DFT results

Compound & Symmetry & System & Method & Remark & Result \\
\hline
the reaction CH3NC(CH)O* → CH3NC(C)O* + H* on Ru(10-11) & - & - & optB88-vdW//rev-vdW-DF2 & the same calculation in rev-vdW-DF2 missed its lab check & activation barrier from the adsorbed reactant 0.68 eV \\
bare monoclinic ZrO2(-111) & - & C atom (in C2H3O2; bonded to 2 O and C) of reacted acetic acid (split into C2H3O2 (on Zr) and H (on O)), coverage 0.75 per nm² & r²SCAN ΔSCF on r²SCAN+rVV10 geometries & not checked against measurements; other products may be lower & initial-state part of the C 1s shift (relative to C bonded to 2 O and C in gaseous AcOH) 0.66 eV \\
one HF molecule on free-standing graphene with a six-atom hole (one ring) whose 6 rim atoms are replaced by O & - & - & HSE06-D3(BJ) on r²SCAN+rVV10 geometries & r2SCAN+rVV10 missed its lab check on the few such cases measured & adsorption energy (in its physisorption well, negative if bound) -0.248 eV \\
NaCl-type Al$_{0.75}$Sc$_{0.25}$N with Y substituting 4.17% of the cations & - & fully relaxed Al$_{34}$Sc$_{12}$Y$_{2}$N$_{48}$ supercell, one special quasi-random structure & PBEsol & not checked against measurements & lattice constant a 4.216 Å \\
gas-phase oxidative addition Mo(CH2CHCH2)Cp(CO) + H2O → MoH(CH2CHCH2)Cp(OH)(CO) & - & - & PBE0-D3(BJ)//ωB97X-D3(BJ) & the same calculation in ωB97M-V missed its lab check on activation energies; part of the path wasn't followed, so the barrier may be higher & activation enthalpy at 298 K (from separated reactants, singlet path) 18.9 kJ/mol \\
amorphous phase of InGaZnO$_{4}$ (270 K/ps quench) & - & Zn atom (bonded to 4 O; 2.01 Å from the defect) at an O vacancy (charge +2; the missing O was bonded to 1 In, 1 Ga and 1 Zn; nearest metals In at 1.9 Å, Zn at 2.0 Å, Ga at 2.5 Å, Ga at 3.1 Å and Ga at 3.3 Å) & r2SCAN & such values missed their lab check; a learned potential made the glass & quadrupole coupling C_Q of ⁶⁷Zn -22.2 MHz; field-gradient asymmetry η 0.84 \\
gas-phase reaction PFCl2 → PCl2 + F & - & - & ωB97M-V//PBE0-D3(BJ) & - & bond dissociation enthalpy at 298 K 491.3 kJ/mol; Gibbs energy of reaction at 298 K and 1 bar 450 kJ/mol; Gibbs energy of reaction at 500 K and 1 bar 422 kJ/mol; Gibbs energy of reaction at 700 K and 1 bar 394 kJ/mol \\
BaIn & Cmcm & r2SCAN structure, axes c < a < b & LAK + Boltzmann transport with a constant mean free path & not checked against measurements & transverse orbital magnetoresistance Δρ/ρ (averaged over three axes, with field times mean free path at 100 T nm) 3.3 %; transverse orbital magnetoresistance Δρ/ρ (averaged over three axes, with field times mean free path at 1000 T nm) 100 %; longitudinal orbital magnetoresistance Δρ/ρ (averaged over three axes, with field times mean free path at 100 T nm) 1.2 %; longitudinal orbital magnetoresistance Δρ/ρ (averaged over three axes, with field times mean free path at 1000 T nm) 17 % \\
(0001)-oriented β-Si$_{3}$N$_{4}$ with 6.0 NH$_{2}$ and 6.0 NH surface species per nm² & - & band of the bend of NH bonded to two Si (one mode per cell) at the reacting site after the step N-H* + SiMe3Cl → N-SiMe3* + HCl, computational cell 1.5 nm² in area & rev-vdW-DF2 & not checked against measurements; the product may have lower forms & infrared intensity (per cell, field normal to the surface) 58 km/mol \\
Cu(100) with its terrace covered by 1.0 Br per nm² & - & etch step *Cu + *Br → CuBr(g) (the Cu is an adatom, and takes Br from the terrace), periodic surface cell, 1.01 nm² in area & r²SCAN+rVV10 & not checked against measurements & activation barrier 0.17 eV; reverse barrier (from the adsorbed products) 0.05 eV; overall barrier (largest rise from any state to a later one, desorption included) 3.45 eV \\
interstitial C at the (011) twin boundary in C54 TiSi2 & - & 3.53 solute atoms per nm², with a the shortest axis and c the longest & PBEsol + Landauer transport & the same calculation in r2SCAN missed its lab check on pure metals' clean boundaries & specific resistance added to the clean boundary's 1.23 fΩ m²; specific resistance 2.01 fΩ m²; mean electron reflection probability 55.1 %; Landauer conductance per area 0.2745 ×10¹⁵ S/m² \\
the reaction Al(C2H5)3Cl* + Ta(CH3)3Cl* → Ta(C2H5)(CH3)3Cl* + Al(C2H5)2Cl* on Al-terminated Al3Ta(110) & - & - & harmonic transition-state theory on rev-vdW-DF2 & this method missed its lab check on barriers; the barrier may be too low, as DFT didn't follow the whole path; a much lower path may exist; an earlier saddle may be higher & log10 of the forward rate constant in s⁻¹ (200 °C, per site at unit coverages) -8.6; log10 of the forward rate constant in s⁻¹ (300 °C, per site at unit coverages) -5.0; log10 of the forward rate constant in s⁻¹ (400 °C, per site at unit coverages) -2.4; log10 of the backward rate constant in s⁻¹ (300 °C, per site at unit coverages) 0.2 \\
ordinary-density a-SiO$_{2}$ constructed with a bond-switching algorithm & - & one N2 molecule, saddle point at a single cell's diffusion bottleneck, in an Si8O8 ring, centered 2.03 Å from the closest atom of the guest-free glass, closest contact d(N–O) = 2.52 Å & r²SCAN+rVV10 & the glass is a bond-switching model; the top is approximate, as no saddle converged & Bader charge of the molecule -0.02 e; bond length in the molecule 1.112 Å; largest displacement of an atom of the glass 0.54 Å; strain energy of the glass 0.53 eV \\
corundum (alumina) & - & C$_{\mathrm{O}}$–Ge$_{\mathrm{Al}}$, charge -1, C1 symmetry, local vibrational mode: the highest of 2 & PBEsol at r²SCAN's lattice & its lab check passed, but had no case like this & harmonic wavenumber 1065 cm-1 \\
bare tungsten(110) & - & reaction SiH3(nBu) → C4H11Si* + H* (by C-H scission; SiH3(nBu) = butylsilane), 1.13 nm² surface unit cell, gas-phase pressure of 10 Pa & transition-state theory on r²SCAN+rVV10 & this method missed its lab check on sticking probabilities; a lower path may exist; with estimated vibrations & log10 of the prefactor of the reaction from the adsorbed state in s⁻¹ (250 °C) 13.2; log10 of the rate constant of the reaction from the adsorbed state in s⁻¹ (250 °C) 5.9 \\
monoclinic hafnium oxide & P2$_{1}$/c, #14 & C$_{\mathrm{i}}$ defect, charge +1, spin 1/2, about C1 symmetry, nucleus: O with 1 C at 1.41 Å and 3 Hf at 2.16 to 2.32 Å, 1.41 Å from the atom with the most spin & r²SCAN on HSE06 geometries & - & quadrupole coupling eQVzz/h of ¹⁷O -6.73 MHz; net spin on the atom (in its Voronoi cell) 0.087 electrons \\